Q: What does GFN1-xTB (tight binding) give for GeBi₂Se₄ (space group R3̄m) (remark: without LO-TO splitting)?
A: The highest-frequency Γ mode without LO–TO splitting is 212 1/cm.

Task: estimate the GGA-PBEsol result for CuHg₂AlTeS₃ (space group P1) (remark: without LO-TO splitting).
Answer: highest-frequency Γ mode without LO–TO splitting 416 1/cm

Task: estimate the GGA-PBEsol result for Au₃InSb (space group P6̄m2) (remark: without LO-TO splitting).
Answer: highest-frequency Γ mode without LO–TO splitting 148 1/cm

Q: What does GGA-PBEsol give for Ba₂Cu₃Ga (space group Pmm2) (remark: without LO-TO splitting)?
A: The highest-frequency Γ mode without LO–TO splitting is 184 1/cm.